We ran SevenNet-0 (machine-learned potential) on Zn4GeSiO8 (I-4) and found that its atomic volume is 12.2 Å3/atom.

When trigonal SnBi₄Te₇ (P3̄m1) ((0001) in-plane biaxial strain of -1.5%) is calculated with HSE06@PBE, the theoretical direct band gap is 0.653 eV.

We ran GFN1-xTB (tight binding) on In2PAs (P-4m2) (+1% biaxial strain in the (110) plane) (remark: without LO-TO splitting) and found that its maximum zone-center phonon frequency (no LO-TO splitting) is 324 cm⁻¹.

When tetragonal LuYAu₂Bi₄ (P4mm) is calculated with PBE (remark: without LO-TO splitting), the maximum zone-center phonon frequency (no LO-TO splitting) is 131 cm⁻¹.

When monoclinic PdSe₂O₅ (C2/c) (strained +6.75% in shear between [001] and [010]) is calculated with rev-vdW-DF2, the average nearest-neighbor distance ⟨dNN⟩ is 1.774 Å, the distance from selenium to the closest atom in its first coordination shell is 1.714 Å and the distance from selenium to the furthest atom in its first coordination sphere is 1.826 Å.

We ran MACE-MPA-0 (machine-learned potential) on orthorhombic ZrNiSi₂ (Pmc2₁) and found that its lowest zone-center optical phonon frequency (negative if imaginary) is 60.33 cm⁻¹.

When orthorhombic SrIn₂Al₂ (Imm2) is calculated with PBE+D3, the atomic volume is 25.6 Å3/atom.

When tetragonal Zr₄CoHg (I422) is calculated with rev-vdW-DF2 (remark: doubtful: it includes the strain energy of another functional's geometry), the enthalpy of formation is -0.12 eV atom⁻¹.